First-principles data

Formula  Space group  System  Method  Result
Zr3Co2Ga4  P-6, #174  -  mBEEF  electronic DOS in a window of about ±0.4 eV centered on the Fermi energy 0.517 states/eV per atom
Fe3Pd4Ni  C2/m  Ag substituting for Pd, 1 in 16  r2SCAN  electronic DOS in a window of about ±0.4 eV centered on the Fermi energy 0.653 states/eV per atom; spin polarisation near the Fermi level -62.14 %; total magnetic moment per cell 47.22 Bohr magnetons; largest single-site spin moment (m_max) 3.481 Bohr magnetons